First-principles data

Task: estimate the SCAN result for NaLiMnBr₂Cl₂ [Pm].
Answer: maximum site-projected spin moment 4.533 μB

Q: What does WC give for the (100) surface of AlSiP3 [Pnma] (5.9 Å film) (remark: doubtful: the cells may differ in a second way, such as a distortion that only some of them made, so their differences needn't come from the stated change)?
A: The IP is 5.12 eV.

Task: estimate the PBEsol result for the (100) facet of Mg₂AgGaS₄ [I-42m] (thickness t = 5.7 Å).
Answer: IP 6.12 eV

Task: estimate the HSEsol result for the (010) facet of HgZnS₂ [Pmc2₁] (thickness t = 20.7 Å).
Answer: theoretical min. direct gap 1.749 eV